| Compound | Symmetry | Functional | Result | experiment |
|---|---|---|---|---|
| Ag2Ge2Sb2Se5S | Pc, No. 7 | DFT (r2SCAN) | computed minimum vertical gap between the valence and conduction bands 0.98 eV | - |
| Tl3GeTe3 | R-3, No. 148 | optB88-vdW | computed minimum vertical gap between the valence and conduction bands 0.79 eV | - |
| cubic zinc peroxide | - | hybrid DFT (HSE06) | computed minimum vertical gap between the valence and conduction bands 4.64 eV; density 5.55 g/cm3 | density = 5.5 g/cm³ (298 K) |
| LuKO2 | R-3m, No. 166 | hybrid DFT (HSE06) | computed minimum vertical gap between the valence and conduction bands 5.45 eV; computed SOC-corrected band gap 5.40 eV | - |
| wurtzite-derived WZn3N4 | - | hybrid DFT (HSE06) | computed minimum vertical gap between the valence and conduction bands 4.08 eV | - |
| Mg2WO5 | Cmcm | HSEsol | computed minimum vertical gap between the valence and conduction bands 4.38 eV; density 5.52 g/cm3; energy relative to the most stable decomposition products 68 meV/atom | Mg2WO5 (monoclinic): density = 5.6 g/cm³ |